{"compound": "CuBS2", "space_group": "I-42d", "system": "Ga substitutional on B (Ga_B), substitution level 1/10", "method": "PET-OMAD-S (machine-learned potential)", "substitutional energy [eV]": -0.29}
{"compound": "Ga4Al3P7", "space_group": "Imm2", "method": "HSE06", "theoretical widest gap in the density of states around EF [eV]": 2.274, "theoretical energy gap between occupied and unoccupied states [eV]": 2.274}
{"compound": "CaMgLa2", "space_group": "P4mm", "system": "(110) surface, 10.4 Å film", "method": "r2SCAN+SOC", "remark": "doubtful: it includes the strain energy of another functional's geometry", "surface energy per unit area [J/m²]": 0.67}
{"compound": "Ni2Y2Se", "space_group": "R-3m", "system": "(10-11) slab, film 13.4 angstroms in thickness", "method": "BEEF-vdW", "vacuum work function [eV]": 3.04}
{"compound": "HfYSb", "space_group": "P4/nmm", "system": "(001) slab, film 8.1 angstroms in thickness", "method": "r2SCAN+rVV10", "vacuum work function [eV]": 2.24}
{"compound": "RbPS3", "space_group": "Immm", "system": "(110) slab, film 5.4 angstroms in thickness", "method": "SevenNet-l3i5+D3(BJ) (machine-learned potential)", "surface energy per unit area [J/m²]": 0.16}
{"compound": "AlSc2Ca2Se6", "space_group": "C2/m", "method": "r2SCAN", "average volume per atom [Å³/atom]": 24.1}
{"compound": "TiZrAs2", "space_group": "R3m", "system": "(11-20) slab, film 5.5 angstroms in thickness", "method": "BLYP", "N(E) within ~0.2 eV of EF [states/eV per atom]": 0.655}
{"compound": "KGeCl3", "space_group": "P21/m", "method": "r2SCAN", "theoretical widest gap in the density of states around EF [eV]": 3.951, "theoretical energy gap between occupied and unoccupied states [eV]": 3.951}
{"compound": "CoNi4Cu", "space_group": "P4/mmm", "system": "(101) surface, 4.8 Å film", "method": "PBEsol", "N(E) within ~0.2 eV of EF [states/eV per atom]": 1.420, "spin polarisation in the vicinity of the Fermi level [%]": -75.35, "largest on-site spin moment [μ_B]": 1.880}
{"compound": "Ba2Mg2ScBi4", "space_group": "C2/m", "system": "(001) surface, 14.4 Å film", "method": "LDA", "N(E) within ~0.2 eV of EF [states/eV per atom]": 0.183}
{"compound": "LuHCl", "space_group": "R-3m", "system": "2D sheet, 1L", "method": "r2SCAN+D3(BJ)", "remark": "doubtful", "vacuum work function [eV]": 3.03}
{"compound": "ZnMgS2", "space_group": "P-4m2", "system": "Cl substitutional on S (Cl_S), +1.5% biaxial strain in the (001) plane, 1/16 doping", "method": "HSE06", "remark": "doubtful: the k-mesh, or the interpolation on it, may be too coarse", "theoretical widest gap in the density of states around EF [eV]": 3.626}
{"compound": "RuNb7", "space_group": "I4/mmm", "system": "neutral Nb-site vacancy (V_Nb) (site 1 of 3), 32 atoms per supercell", "method": "r2SCAN+D3(BJ)+SOC", "N(E) within ~0.4 eV of EF [states/eV per atom]": 0.899}
{"compound": "TeAsI", "space_group": "P21/m", "system": "2D sheet, 2 monolayers", "method": "PBEsol+D3(BJ)", "electron affinity (EA) [eV]": 4.40}
{"compound": "AlCu3", "space_group": "P63/mmc", "system": "neutral H at an interstitial site (H_i), 24 atoms per supercell", "method": "vdW-DF3-opt2", "N(E) within ~0.4 eV of EF [states/eV per atom]": 0.288}